First-principles data

Hf2TiZn3 (P4/mmm, #123) by DFT (r2SCAN) -> elastic constant (C11) 158 GPa, elastic constant (C12) 107 GPa, elastic constant (C13) 108 GPa, elastic constant (C33) 160 GPa, elastic constant (C44) 92.9 GPa, elastic constant (C66) 94.3 GPa
Ti5Ta5Si6 (Amm2, #38) by DFT (r2SCAN) -> mean Bader charge (Ti) 1.17 e, mean Bader charge (Ta) 0.69 e, mean Bader charge (Si) -1.55 e
C15H11Br2MnN3 (C2/c, #15) by r²SCAN+rVV10 -> electrons per atom (filled shells, H 1s) 0.6, band centre from the valence band top (filled shells, H 1s) -6.83 eV, electrons per atom (filled shells, Br 4p) 5.7, band centre from the valence band top (filled shells, Br 4p) -2.09 eV
Ag2TiTe3 (C2/m, #12) by r²SCAN+rVV10 -> elastic constant (C46) 1.0 GPa
BaMgF6 (C2/m, #12) by DFT (r2SCAN) -> magnetisation 0.20 T
BaMgSbF7 (P21/c, #14) by DFT (r2SCAN) -> volume 15 Å³ per atom
Ca2CrPt7P3 (I-4m2, #119) by DFT (r2SCAN) -> nearest neighbours (Pt–P) 2.28 Å, nearest neighbours (Cr–Pt) 2.81 Å, nearest neighbours (Pt–Pt) 2.81 Å, nearest neighbours (Ca–P) 3.03 Å
Zr10Ir3Pt3 (P-62m) by DFT (r2SCAN) -> resistivity times mean free path along worst axis 26.4 ×10⁻¹⁶ Ω m²